Computed values

PBEsol ΔSCF on r2SCAN+rVV10 geometries gives an F atom (bonded to 2 Zn of the surface) of reacted NF3 (split into NO (with O from the slab, on O) and 3 × F (on Zn)) on hydroxylated w-ZnO(0001) with a bridging OH coverage of 5.6 nm⁻² (surface concentration Γ = 0.92 nm⁻²) (remark: not checked against measurements; the slab has an unscreened polarization field; other products may be lower) a F 1s core-electron binding energy shift (ΔCEBE) relative to F bound to N in an isolated NF₃ molecule of -8.10 eV.
r2SCAN on HSE06 geometries predicts that a nitrogen–nitrogen defect pair (N(O)–N(O)) in rutile tin dioxide [P4₂/mnm] (charge -1, spin 1/2, about Cs symmetry, nucleus: O with 3 Sn at 2.06 to 2.07 Å, 2.95 Å from the atom with the most spin, mean of 2 alike) (remark: in a test radical the isotropic part was over 25% off the all-electron value) has a ¹⁷O A_iso of -2.81 MHz and a ¹⁷O anisotropic hfi parameter (A∥ − a)/2 of -2.65 MHz.
HSE06-D3(BJ)//r2SCAN+rVV10 gives the ligand transfer F* + SiBr4 → Br* + SiFBr3, which hands Br to a top Mg atom (originally bonded to 5 F) on MgF2(110) (1.58 nm² cell) (remark: r2SCAN+rVV10 missed its lab check on barriers; a more strongly bound state lies off this path) an effective activation energy E_a,eff (largest uphill climb from any state to a later one, desorption included) of 0.73 eV.
harmonic transition-state theory on RPBE//rev-vdW-DF2 predicts that Rh(acac)3(ads) → Rh(CH₃C(O)CHC(CH₂)O)(acac)2(ads) + H(ads) on B-precovered Rh(111) (23.5 B/nm²) (1.57 nm² cell, acac: acetylacetonate) (remark: the surface itself rearranges; the layer rearranges into a lower form than its reference; the layer has a lower arrangement that the search missed; the search may have missed a lower arrangement of the layer) has a log10 of the backward rate constant in site⁻¹ s⁻¹ at 300 °C and unit coverages of -9.5.
ωB97X-D3(BJ) gives gaseous W(PH2)Br4 a permanent electric dipole moment (μ) of 1.91 D.
r2SCAN gives a free-standing 0.46 nm diameter [100] nanowire of W2N [I41/amd] (6 atoms per repeat, as W4N2, 300 K, current along the wire) (remark: not checked against measurements; magnetic here, unlike the bulk, perhaps spuriously; another spin state competes) a ballistic conductance of 2.42 G₀, a specific ballistic conductance G_b/A of 1.11 ×10¹⁵ S/m², a specific ballistic conductance (G/A) divided by its bulk value of 1.26, a fraction of bulk conductivity at the same constant scattering time of 1.67 and a majority-spin ballistic conductance fraction G_maj/(G_maj + G_min) of 41 %.
r2SCAN-D4//ωB97X-D3(BJ) gives the homogeneous gas-phase ligand exchange Hf(N(CH₃)₂)4 + BCl₃ → Hf(N(CH₃)₂)3Cl + BCl₂N(CH₃)₂ (remark: not checked against measurements) a ΔH_TS (298 K, singlet, step 2 of 2, vs. separated reactants) of -147.3 kJ/mol.
RPBE//rev-vdW-DF2 gives the reaction CH3OH* → CH2OH* + H* on Ru(10-15) precovered with 8.9 O per nm² (1.35 nm² cell) (remark: not checked against measurements; the search may have missed a lower arrangement of the layer) a reaction energy with each species adsorbed separately of 0.79 eV.